Simulation summary

Formula  System  Theory  Remark  ⁶⁷Zn NMR quadrupolar coupling parameter C_Q [MHz]
underdense amorphous InGaZnO4 of density 4.75 g/cm³  Zn atom (bonded to 4 O; 3.91 Å from the defect) at an O vacancy (charge 0; the missing O was bonded to 2 In, 1 Ga and 1 Zn; nearest metals Ga at 2.0 Å, Zn at 2.5 Å, In at 2.6 Å, In at 2.9 Å and Zn at 3.3 Å)  LAK on r2SCAN geometries  such values missed their lab check; a learned potential made the glass  23.2